Calculated properties

[DFT (r2SCAN)] Ir2Fe (space group P-3m1): unscreened free-electron (Drude) plasma energy = 6.20 eV, unscreened plasma energy (minimum over polarisation directions) = 3.77 eV, plasmonic figure of merit −ε′/ε″ at 633 nm = 0.64, solar absorptance of an opaque sample = 25 %, visible light transmittance of a 10 nm film = 15 %, hyperbolic window width = 0.00 eV
[DFT (r2SCAN)] Zn3PdCa2Ge4 (space group P-4m2): unscreened free-electron (Drude) plasma energy = 4.79 eV, unscreened plasma energy (minimum over polarisation directions) = 3.72 eV, ħω of the lowest plasmon = 14.10 eV, solar absorptance of an opaque sample = 38 %, visible light transmittance of a 10 nm film = 30 %, hyperbolic window width = 0.22 eV
[DFT (r2SCAN)] WTa3 (space group Immm): unscreened free-electron (Drude) plasma energy = 6.84 eV, unscreened plasma energy (minimum over polarisation directions) = 5.70 eV, ħω of the lowest plasmon = 23.28 eV, plasmonic figure of merit −ε′/ε″ at 633 nm = 0.01, solar absorptance of an opaque sample = 36 %, visible light transmittance of a 10 nm film = 27 %
[DFT (r2SCAN)] TiHf3N (space group Pm-3m): unscreened free-electron (Drude) plasma energy = 2.66 eV, ħω of the lowest plasmon = 10.24 eV, plasmonic figure of merit −ε′/ε″ at 633 nm = 0.14, solar absorptance of an opaque sample = 46 %, visible light transmittance of a 10 nm film = 32 %, average imaginary part of the interband relative permittivity (800–2500 nm) = 38